- TaRhCo2 [P4/mmm]: PET-OMat-S (machine-learned potential) mean atomic volume 13 Å3/atom
- Fr2CuCl5 [P4/mmm], under biaxial strain of +1.5% in the (001) plane: r²SCAN mean atomic volume 35 Å3/atom